Task: estimate the a mean-field microkinetic model on rev-vdW-DF2 (worse than guessing on published processes) result for Mo deposition on the (110) face of Mo via thermal ALD half-cycles of Mo(acac)3 and CH3CH2OH (doses: 10 Pa for 2 s then 100 Pa for 10 s, with 5 s purges, acac: acetylacetonate) (remark: this model missed its lab check; the precursor already loosens a ligand as it lands; the model has no sink for the precursor's carbon, so any that stays limits growth; no growth of Mo, with solid C favoured; that may be false, as this functional puts deposition too far uphill).
Answer: net growth per cycle of molybdenum at a deposition temperature of 100 °C 0.00 atoms/nm², net growth per cycle of molybdenum at a deposition temperature of 200 °C 0.00 atoms/nm², net growth per cycle of molybdenum at a deposition temperature of 300 °C 0.00 atoms/nm² and net growth per cycle of molybdenum at a deposition temperature of 400 °C 0.00 atoms/nm²

Q: What does transition-state theory with Eckart tunneling on PW6B95-D3(BJ)//ωB97X-D3(BJ) give for the gas-phase reaction Si(OCH3)3(CH2CH2CH3) + SiH3OH → Si(OCH3)2(OSiH3)(CH2CH2CH3) + CH3OH (second reactant: a molecular model of a lone silanol, in its smallest model; surface modeled: silica) (remark: not checked against measurements)?
A: The log₁₀ of the rate coefficient in cm³ molecule⁻¹ s⁻¹ at 100 °C in the high-pressure limit is -26.9, the log₁₀ of the rate coefficient in cm³ molecule⁻¹ s⁻¹ at 200 °C in the high-pressure limit is -24.6, the log₁₀ of the rate coefficient in cm³ molecule⁻¹ s⁻¹ at 300 °C in the high-pressure limit is -23.1 and the log₁₀ of the rate coefficient in cm³ molecule⁻¹ s⁻¹ at 400 °C in the high-pressure limit is -22.0.